Formula & Symmetry & System & Method & E(ε) − E(0) [meV/atom] & Mean in-plane stress (negative in compression) [GPa] \\
\hline
ZrTiO$_4$ & Cmmm & +1% isotropic strain within the (001) plane & rigid-ion Morse (force field) & 3.295 & 4.486 \\